DFT results

We ran PBEsol ΔSCF on r2SCAN+rVV10 geometries on a C atom (in C4H10AlO; bonded to 3 H and C) of reacted AlMe2(OiPr) (split into C4H10AlO (on Cu and O) and CH3 (on O)) on bare (111) face of Cu2O (coverage 0.81 × 10¹⁴ cm⁻²) (remark: its lab check passed, but had no case like this; another termination may be more stable; the surface is metastable, as it has a lower form; includes a rearrangement of the slab; other products may be lower) and found that its C 1s core ionization energy (relative to the vacuum level of the surface with no adsorbate, calibrated using one experimental peak) is 290.09 eV.
We ran HSE06 ΔSCF on r2SCAN+rVV10 geometries on a C atom (in C4H10AlO; bonded to 3 H and Al) of reacted AlMe2(OiPr) (split into C4H10AlO (on Hf and O) and CH3 (on Hf)) on clean monoclinic HfO2(001) slab (coverage 0.95 × 10¹⁴ cm⁻²) (remark: its lab check passed, but had no case like this; the surface is metastable, as it has a lower form; other products may be lower) and found that its C 1s core ionization energy (relative to the vacuum level of the surface with no adsorbate, calibrated using one experimental peak) is 289.05 eV.
We ran PBEsol ΔSCF on r2SCAN+rVV10 geometries on a C atom (in a molecule with no bond to the surface; bonded to 3 H and C) of intact adsorbed HexSH on dimerized Si(100) (2×1) fully covered by OH/H pairs, one per dimer, with the OH groups in line along one side of the row (coverage 0.85 × 10¹⁴ cm⁻²) (remark: its lab check passed, but had no case like this; the surface is metastable, as it has a lower form) and found that its C 1s core ionization energy (relative to the vacuum level of the surface with no adsorbate, calibrated using one experimental peak) is 289.20 eV.
We ran r2SCAN ΔSCF on r2SCAN+rVV10 geometries on a C atom (bonded to 3 H and C; one of 6 alike) of intact adsorbed SiH2(NHtBu)2 on clean cubic TaN(100) in a distorted geometry (coverage 0.65 × 10¹⁴ cm⁻²) (remark: its lab check passed, but had no case like this; the thin slab distorts; the surface is metastable, as it has a lower form; the slab is probably too thin, so it may be 0.4 eV off; the hole is probably overscreened in this small cell) and found that its C 1s core-level binding energy relative to EF (calibrated against one experimental peak) is 286.29 eV.
We ran r2SCAN ΔSCF on r2SCAN+rVV10 geometries on a C atom (in C12H33N4Zr; bonded to 3 H and N; one of 4 alike) of reacted Zr(NEtMe)4 (turned into C12H33N4Zr (with H from the slab, on Ga and O)) on InGaZnO4 (amorphous, 6.9 surface OH per nm²) (coverage 0.43 × 10¹⁴ cm⁻²) (remark: its lab check passed, but had no case like this; one small patch, and a learned potential made the glass; the surface is metastable, as it has a lower form; other products may be lower) and found that its C 1s core ionization energy (relative to the vacuum level of the surface with no adsorbate, calibrated using one experimental peak) is 289.92 eV.
When a C atom (in C2H6Al; bonded to 3 H and Al) of the adsorbed product of the step AlHMe2 → AlMe2* + H* on clean Mo(110) (coverage 0.89 × 10¹⁴ cm⁻²) is calculated with PBEsol ΔSCF on r2SCAN+rVV10 geometries (remark: its lab check passed, but had no case like this; the product may have lower forms), the C 1s core-level binding energy relative to EF (calibrated against one experimental peak) is 283.40 eV.
When a C atom (in CH3; bonded to 3 H, and to Si of the surface) of reacted AlMe2(OiPr) (split into C4H10AlO (on Ge and Si) and CH3 (on Si)) on adsorbate-free (100) surface of Si0.5Ge0.5 with p(2×2)-ordered tilted dimers (coverage 0.82 × 10¹⁴ cm⁻²) is calculated with PBEsol ΔSCF on r2SCAN+rVV10 geometries (remark: its lab check passed, but had no case like this; one random arrangement of the alloy; other products may be lower), the C 1s core ionization energy (relative to the vacuum level of the surface with no adsorbate, calibrated using one experimental peak) is 288.92 eV.
When a C atom (in a molecule with no bond to the surface; bonded to 3 H and C; one of 4 alike) of intact adsorbed SiH2(NEt2)2 on β-Si3N4(0001) with 6.0 NH2 and 6.0 NH per nm² (coverage 0.67 per nm²) is calculated with PBEsol ΔSCF on r2SCAN+rVV10 geometries (remark: its lab check passed, but had no case like this), the C 1s core ionization energy (relative to the vacuum level of the surface with no adsorbate, calibrated using one experimental peak) is 289.24 eV.
When a C atom (bonded to 2 F and C, and to Ga of the surface) of intact adsorbed hexafluorobutadiene on bare (110) face of GaAs (coverage 0.74 × 10¹⁴ cm⁻²) is calculated with HSE06 ΔSCF on r2SCAN+rVV10 geometries (remark: its lab check passed, but had no case like this), the C 1s core ionization energy (relative to the vacuum level of the surface with no adsorbate, calibrated using one experimental peak) is 293.20 eV.
When a C atom (bonded to H, 2 C and Mo; one of 12 alike) of intact adsorbed Mo(C6H6)2 on SiO2 (amorphous, dried, strained and exposed Si, free OH: 1.4/nm²) (coverage 0.69 × 10¹⁴ cm⁻²) is calculated with r2SCAN ΔSCF on r2SCAN+rVV10 geometries (remark: its lab check passed, but had no case like this; one small patch, and a learned potential made the glass; the surface is metastable, as it has a lower form), the C 1s core ionization energy (relative to the vacuum level of the surface with no adsorbate, calibrated using one experimental peak) is 291.14 eV.
We ran r2SCAN ΔSCF on r2SCAN+rVV10 geometries on a C atom (bonded to 2 H and 2 C; one of 2 alike) of intact adsorbed Ru(EtCp)2 on pristine p(2×2)-reconstructed Ge(100) with buckled dimers (coverage 0.78 × 10¹⁴ cm⁻²) (remark: its lab check passed, but had no case like this; partly dissociated, with a bond stretched by over 18%) and found that its C 1s core ionization energy (relative to the vacuum level of the surface with no adsorbate, calibrated using one experimental peak) is 290.13 eV.
We ran HSE06 ΔSCF on r2SCAN+rVV10 geometries on a C atom (in C7H11NTi; bonded to H, 2 C and Ti; one of 5 alike) of the adsorbed product of the step O-H* + O-Ti(C5H5)(NMe2)2* → (O)2Ti(C5H5)(NMe2)* + HNMe2 (earlier: TiCp(NMe2)3 binds at O-H and loses NMe2 as HNMe2) on hydroxylated anatase TiO2(001), with 4.7 terminal OH per nm² (coverage 0.78 per nm²) (remark: its lab check passed, but had no case like this; the real surface's full reconstruction is left out; the product may have lower forms) and found that its C 1s core ionization energy (relative to the vacuum level of the surface with no adsorbate, calibrated using one experimental peak) is 289.90 eV.
When a C atom (bonded to N and 2 C; C-N 1.35 Å, C-C 1.40 to 1.41 Å) of intact adsorbed benzotriazole on hydroxylated monoclinic ZrO2(-111) surface (4.5 bridging OH/nm²) (coverage 0.75 × 10¹⁴ cm⁻²) is calculated with r2SCAN ΔSCF on r2SCAN+rVV10 geometries (remark: its lab check passed, but had no case like this; at best metastable, as a reacted form is lower; a bond of the surface opens), the C 1s core ionization energy (relative to the vacuum level of the surface with no adsorbate, calibrated using one experimental peak) is 290.93 eV.
We ran PBEsol ΔSCF on r2SCAN+rVV10 geometries on a C atom (in C5H13InNO; bonded to 2 H, N and C) of the adsorbed product of the step O-InMe(dmp)* + H2O → O-In(OH)(dmp)* + CH4 (earlier: InMe2(dmp) binds at O-H and loses Me as CH4; dmp = 3-dimethylaminopropyl) on hydroxylated (0001) slab of wurtzite ZnO (bridging OH: 5.6 nm⁻²) (coverage 0.92 × 10¹⁴ cm⁻²) (remark: its lab check passed, but had no case like this; the slab has an unscreened polarization field; the slab's own field lowers the top's lines by roughly 0.2 eV against the substrate's; the product may have lower forms) and found that its C 1s core ionization energy (relative to the vacuum level of the surface with no adsorbate, calibrated using one experimental peak) is 289.55 eV.
When a C atom (in C2H5; bonded to 2 H and C, and to Pt of the surface; one of 2 alike) of the adsorbed product of the step ZnEt* → Zn* + Et* (earlier: ZnEt2 dissociates at its bond to Et) on bare Pt(111) (coverage 0.94 per nm²) is calculated with PBEsol ΔSCF on r2SCAN+rVV10 geometries (remark: its lab check passed, but had no case like this; the program warned about the relaxation's electronic state; the product may have lower forms), the C 1s core-level binding energy relative to EF (calibrated against one experimental peak) is 283.33 eV.
We ran PBEsol ΔSCF on r2SCAN+rVV10 geometries on a C atom (in C11H10Co2O5; bonded to H, C and 2 Co) of the adsorbed product of the step CCTBA → CO* + C11H10Co2O5* (CCTBA dissociates at its Co-C bond) on bare Cu(111) (coverage 1.14 per nm²) (remark: its lab check passed, but had no case like this; the product may have lower forms) and found that its C 1s core-level binding energy relative to EF (calibrated against one experimental peak) is 283.95 eV.